* Lu2S2Te (Immm): DFT-PBEsol (remark: doubtful) mean electron mass 0.56 m_e
* Sc3Zn4Si2 (P-62m): DFT-r2SCAN calculated band gap 0.0 eV
* C₁₁H₇N (P2₁), +2.25% (001) biaxial strain, out-of-plane dimension fixed: PET-MAD-S 1.6+D3(BJ) (machine-learned potential) energy relative to the unstrained cell 0.558 meV/atom, mean in-plane stress, positive in tension 0.380 GPa
* ZrMnNi6 (P4/mmm): AM05 net moment 0.5 μB/atom
* Ag₄Cu₅ (I4/mmm): DFT-r2SCAN density of states within about 0.2 eV of the Fermi level 0.305 states/eV per atom
* NaAuSe (P6₃/mmc): DFT (LDA) bulk modulus 47 GPa
* CaPt₂GaPb (P4/nmm), under biaxial strain of -0.8% in the (001) plane: PET-MAD-S 1.6 (machine-learned potential) volume 21 Å³/atom
* In₂STe₂ (R3̄m): r2SCAN+rVV10 density of states within about 0.2 eV of the Fermi level 0.230 states/eV per atom